Compound, Space group, System, Functional, Remark, Result
Nb3 Sb2 Ti3, "R32, #155", spin-orbit: if heavy, "Eliashberg theory (on r2SCAN's linear response, with PBEsol's spin-orbit correction)", -, "superconducting temperature by isotropic Eliashberg theory in r2SCAN, with any correction for spin-orbit coupling 8.5 K; superconducting temperature by anisotropic Eliashberg theory in r2SCAN, with any correction for spin-orbit coupling 8.7 K; electron-phonon coupling λ 0.87; logarithmic mean energy of the phonons that couple in r2SCAN, with any correction for spin-orbit coupling 16.6 meV; Sommerfeld coefficient γ in r2SCAN, with any correction for spin-orbit coupling 38.42 mJ/(mol K²); London penetration depth without defects in r2SCAN, with any correction for spin-orbit coupling 83 nm"
silicon monotelluride, "C2/m, #12", -, r2SCAN+rVV10, -, formation energy 0.04 eV/atom
Cd2 Lu1 Na1 Te4, "P3̄m1, #164", -, DFT-r2SCAN, -, density 5.85 g/cm³; energy above competing phases 40 meV/atom; cohesive energy 3.07 eV/atom
Hf1 Nb5 Ta2, "P4/mmm, #123", -, DFT-r2SCAN, -, formation energy 0.04 eV/atom
O13 Ti4 V2, "C2/c, #15", -, r2SCAN+rVV10, -, volume 10.3 Å³/atom
In2 Ir1 Pd1, "P4/mmm, #123", -, r2SCAN+rVV10, -, volume 16.9 Å³/atom
AlHf4Se4S4, F-43m, -, r2SCAN+rVV10, -, density 6.67 g/cm³; energy above competing phases 59 meV/atom; cohesive energy 5.63 eV/atom; states at Fermi level 0.35 per eV per atom
B2 O4 V1, "C2/c, #15", "temperature: 300, grain: 20", DFT-HSE06, without scattering by spins, lattice thermal conductivity in its best direction at 300 K by the Boltzmann equation in HSE06 47.79 W/(m K); mean lattice thermal conductivity with one isotope of each element at 300 K by the Boltzmann equation in HSE06 39.64 W/(m K); lattice thermal conductivity along a at 300 K by the Boltzmann equation in HSE06 35.28 W/(m K); lattice thermal conductivity along b at 300 K by the Boltzmann equation in HSE06 36.65 W/(m K); lattice thermal conductivity along c at 300 K by the Boltzmann equation in HSE06 47.72 W/(m K)
scandium monosulfide (101̄1) surface, "P6₃/mmc, #194", -, DFT-r2SCAN, -, surface energy 0.95 J/m2
Ga1 Li1 O6 Ti2, "R3, #146", -, r2SCANh, -, "electronic permittivity 4.63; lowest optical vibration at Γ 217 cm⁻¹; highest vibration at Γ, with the longitudinal shift 835 cm⁻¹"
CF4, I-43m, -, BSE on r2SCAN, -, linear dichroism of the C K edge 0.00 Mb; depth of the C K edge's first peak under the conduction band by the Bethe-Salpeter equation 6.1 eV
Hf1 Mo3 O15 Pb4, "P2₁, #4", -, r2SCAN+U, -, density 7.33 g/cm³; energy above competing phases 108 meV/atom
Ga1 Si1 Te1, "R3̄m, #166", -, HSE06 with spin-orbit coupling, -, excess of the least direct gap over the band gap by HSE06 with spin-orbit coupling 0.42 eV; narrowing of HSE06's band gap by spin-orbit coupling 0.10 eV
As1 F6 In1, "R3̄, #148", -, r2SCAN+rVV10, -, formation energy -2.29 eV/atom
Mg1 Nb2 O4, "Pnnm, #58", -, DFT-r2SCAN, -, volume 11.2 Å³/atom
F6 Na2 O1 W1 (111̄) surface, "Cm, #8", -, r2SCAN+U+rVV10, -, surface energy 0.23 J/m2